{"compound": "tetragonal Mo3HSF23", "space_group": "P4_2mc", "method": "optB86b-vdW", "mean atomic volume [Å³ per atom]": 17.0}
{"compound": "Zr36Cd18N19", "space_group": "P3m1", "method": "r2SCAN", "density [g/cm³]": 7.30, "energy relative to competing phases [meV per atom]": 39, "energy of cohesion [eV/atom]": 5.39, "Fermi-level density of states [per eV per atom]": 0.39}